Calculated properties

PET-OMat-S (machine-learned potential) predicts that ordered In0.4Al0.6P [No. 160] has a shear modulus (Hill average) of 38.79 GPa, a Young's modulus (Hill average) of 98.64 GPa, a Poisson's ratio (Hill average) of 0.272, a Vickers hardness (empirical estimate) of 5.857 GPa, a longitudinal speed of sound in a polycrystal of 6.061 km/s and a transverse speed of sound in a polycrystal of 3.394 km/s.
LDA gives ordered Hf0.5Zr0.5O2 [No. 11] a formation energy of -3.93 eV/atom.
PBE predicts that a sheet of W3MoS7Te (-2.4% biaxial strain in its plane) has a hole mass (harmonic mean over directions) of 5.530 m_e, an energy relative to the unstrained cell of 18.64 meV/atom and a mean in-plane stress, positive in tension of -4.239 N/m.
PBE gives Mg2SbBr [No. 166] a formation energy of -0.66 eV/atom.
PBEsol predicts that ZrTi2N3 [P-3m1] (P-3m1 order with 17% unlike pairs) has a formation energy of -1.92 eV/atom.
PBE predicts that Sc4Fe2InAl [No. 47] (+2.4% (010) biaxial strain) has a longest distance from Fe to its first shell of neighbours of 2.743 Å and a strain normal to the (010) plane of -1.512 %.
LDA gives ordered Si0.5Sn0.5 [No. 51] (-1% [010] uniaxial strain) (remark: doubtful: the k-mesh, or the interpolation on it, may be too coarse) a lowest optical phonon at the zone centre (negative if imaginary) of -55.64 cm⁻¹.
PBE predicts that a nanosheet of Hf2ZrSe6 has a mean electron effective mass of 0.31 m_e.
PET-MAD-S 1.6 (machine-learned potential) predicts that Sc3Ga2AlN6 [No. 12] has a lowest optical phonon at the zone centre (negative if imaginary) of 24.94 cm⁻¹.
PBE gives wurtzite GaP [No. 186] (+1.5% (0001) biaxial strain) a lowest optical phonon at the zone centre (negative if imaginary) of 77.44 cm⁻¹.
PBE predicts that CsRbSiBrI5 [No. 44] (under biaxial strain of +2.4% in the (001) plane, other dimensions fixed) (remark: doubtful) has a hole mass (harmonic mean over directions) of 1.028 m_e.
MACE-MPA-0 (machine-learned potential) gives Na6Se5O [No. 143] (remark: doubtful) a formation energy of -0.92 eV/atom.